{"compound": "Ti₂IrCo₂PtAl₂", "space_group": "P4̄m2", "system": "Ti_Al× defect, 32-atom supercell, referenced to the pure elements", "method": "DFT-r2SCAN", "remark": "doubtful", "defect formation energy [eV]": 0.89}
{"compound": "ordered Sn₀.₅Si₀.₁₂₅Ge₀.₃₇₅", "space_group": "Pmm2", "system": "V_Sn× defect (site 4 of 4), 32-atom supercell, referenced to the pure elements", "method": "SevenNet-0 (machine-learned potential)", "defect formation energy [eV]": 0.22}
{"compound": "Pt₃Ge₂", "space_group": "Amm2", "method": "DFT-r2SCAN", "lattice constant a [Å]": 7.568, "unit-cell parameter b [Å]": 10.52, "c-axis lattice parameter [Å]": 12.22}
{"compound": "Ag₇Sn", "space_group": "Fm3̄m", "system": "Cᵢ× defect, 32-site supercell", "method": "DFT-r2SCAN", "largest atomic shift in the host crystal [Å]": 0.352}
{"compound": "PtCo₃Al₄", "space_group": "Im3̄m", "method": "HSE12s", "total magnetic moment per atom [μB per atom]": 0.46}
{"compound": "ZrTiAs", "space_group": "I4/mmm", "system": "(100) surface, thickness t = 3.7 Å", "method": "HISS", "average DOS within approximately ±0.2 eV of the Fermi level [states/eV per atom]": 0.861}
{"compound": "Pt2TeSCl4", "space_group": "P1", "method": "rev-vdW-DF2", "polycrystalline shear modulus in the Voigt-Reuss-Hill approximation [GPa]": 13.13, "modulus of elasticity (Hill average) [GPa]": 33.32, "highest zone-center phonon frequency of the computed cell [1/cm]": 375.0, "energy of mixing ΔE_mix (reference states: PtTeCl₂ and PtSCl₂, both in space group P1̄) [meV per atom]": 13.11, "Poisson's ratio (Voigt–Reuss–Hill average)": 0.268}
{"compound": "Zr7In", "space_group": "Fm-3m", "system": "neutral In vacancy, 32-atom cell", "method": "DFT-r2SCAN", "avg. 1NN radial relaxation around the defect (+ outward, − inward) [Å]": 0.035, "largest atomic shift in the host crystal [Å]": 0.035}
{"compound": "Mg₂TaAlB₈", "space_group": "P6/mmm", "system": "Al_Ta× defect, 48-site supercell", "method": "DFT-PBEsol", "average DOS within approximately ±0.4 eV of the Fermi level [states/eV per atom]": 0.131}
{"compound": "wurtzite AlP", "space_group": "P6₃mc", "method": "PET-OMAD-S+D3(BJ) (machine-learned potential)", "volume [Å³ per atom]": 20.0}
{"compound": "ZrVMn₄", "space_group": "F4̄3m", "system": "v_V× defect, 24-site supercell", "method": "DFT-r2SCAN", "remark": "doubtful", "avg. 1NN radial relaxation around the defect (+ outward, − inward) [Å]": 0.067, "largest atomic shift in the host crystal [Å]": 0.185}
{"compound": "SrPdSi", "space_group": "P2₁3", "system": "(001) surface, thickness t = 9.7 Å", "method": "PET-OMat-S (machine-learned potential)", "surface energy per unit area [J/m^2]": 0.85}
{"compound": "Ga6Al2P4SbAs3", "space_group": "Cm", "method": "DFT-PBEsol", "ΔEf [eV atom⁻¹]": -0.33}
{"compound": "HfSnPtSe₆", "space_group": "Cm", "method": "OFR2", "direction-averaged hole mass mh (harmonic mean) [m0]": 0.476}
{"compound": "Hf₂CuSi₄", "space_group": "Cmcm", "system": "(001) surface, thickness t = 9.1 Å", "method": "DFT-HSE06", "remark": "doubtful: it includes the strain energy of another functional's geometry", "surface energy per unit area [J/m^2]": 1.98}
{"compound": "MgPd₆Ga₈", "system": "(10-11) film, ~12 Å thick, indexed on the ordered crystal's axes, outermost Ga replaced by Al", "method": "DFT-PBEsol", "work function φ [eV]": 4.48}
{"compound": "Y₂PbTe₄", "space_group": "P1̄", "system": "Hᵢ× defect, 35-atom supercell, referenced to the pure elements", "method": "DFT-r2SCAN", "remark": "doubtful: it includes the strain energy of another functional's geometry", "defect formation energy [eV]": 1.49}
{"compound": "Mg2Cd3S3Se2", "space_group": "Imm2", "system": "(100) surface, 8.3 Å film", "method": "HISS", "remark": "doubtful: it includes the strain energy of another functional's geometry", "surface energy per unit area [J/m^2]": 0.47}
{"compound": "CuAl2-type Cr₂B", "system": "(101) surface, thickness t = 9.8 Å", "method": "DFT-r2SCAN", "average DOS within approximately ±0.2 eV of the Fermi level [states/eV per atom]": 0.916}
{"compound": "CaRu₄Sn₆", "space_group": "I4̄2m", "system": "(001) surface, thickness t = 4.9 Å", "method": "DFT-HSE06", "work function φ [eV]": 4.49}
{"compound": "tetragonal PdS", "system": "Zn_Pd defect (site 3 of 3), 1/16 substitution", "method": "PET-OMat-S (machine-learned potential)", "substitution energy E_sub [eV]": -0.14}
{"compound": "SmScSi", "space_group": "I4/mmm", "system": "(001) surface, thickness t = 7.8 Å", "method": "DFT-PBEsol", "surface energy per unit area [J/m^2]": 0.62}
{"compound": "zinc-blende InAs", "space_group": "F4̄3m", "system": "Cl_As defect, 1/16 substitution", "method": "DFT-HSE06", "computed E_LUMO − E_HOMO [eV]": 0.000}
{"compound": "Pt₂Pd₉Cu", "space_group": "P4/mmm", "system": "Nᵢ× defect, 48-atom supercell, referenced to the pure elements", "method": "DFT-PBEsol", "defect formation energy [eV]": 1.59}
{"compound": "ZrNiSi", "space_group": "I4/mmm", "system": "(100) surface, thickness t = 11.1 Å", "method": "DFT-r2SCAN", "surface energy per unit area [J/m^2]": 2.39}
{"compound": "Mn2Ga2Sn", "space_group": "P-3m1", "system": "(0001) surface, 5.0 Å film", "method": "vdW-DF-C09", "average DOS within approximately ±0.2 eV of the Fermi level [states/eV per atom]": 0.786, "spin polarization around the Fermi energy [%]": -55.15, "max. atomic spin moment ms [Bohr magnetons]": 3.599}
{"compound": "ordered Ga₀.₂Al₀.₈P₀.₈As₀.₂", "space_group": "Cm", "system": "(010) surface, thickness t = 5.8 Å", "method": "PBEsol+D3", "remark": "doubtful: it includes the strain energy of another functional's geometry", "surface energy per unit area [J/m^2]": 1.14}
{"compound": "Fr2VOF5", "space_group": "I4mm", "method": "DFT-r2SCAN", "ΔEf [eV atom⁻¹]": -3.04}
{"compound": "triclinic hilgardite (Ca₂H₂B₅O₁₀Cl)", "space_group": "P1", "system": "V_O× defect (site 5 of 10), 40-atom supercell, referenced to the pure elements", "method": "DFT-HSE06", "remark": "doubtful: it includes the strain energy of another functional's geometry", "defect formation energy [eV]": 6.27}
{"compound": "ordered In₀.₅Ga₀.₅S₀.₂₅Se₀.₇₅", "space_group": "Pm", "system": "sheet, layer count 2", "method": "HSE06+D3", "computed direct gap Eg,dir [eV]": 2.136}
{"compound": "V₈Rh", "space_group": "I4/mmm", "system": "v_V× defect (next to 8 V), 27-site supercell", "method": "DFT-r2SCAN", "average DOS within approximately ±0.4 eV of the Fermi level [states/eV per atom]": 1.112}
{"compound": "ordered NiRuCo₂Si₁.₅Ge₀.₅", "space_group": "Pm", "method": "DFT (LDA)", "average DOS within approximately ±0.4 eV of the Fermi level [states/eV per atom]": 0.948, "spin polarization around the Fermi energy [%]": -5.97, "max. atomic spin moment ms [Bohr magnetons]": 0.309}